Simulation summary

* the reaction dmpd* → CH3C(CH)CHC(CH2)CH3* + H* on Ru(0001), dmpd: 2,4-dimethylpentadienyl: optB88-vdW//rev-vdW-DF2 (remark: the same calculation in rev-vdW-DF2 missed its lab check) activation barrier from the adsorbed reactant 0.39 eV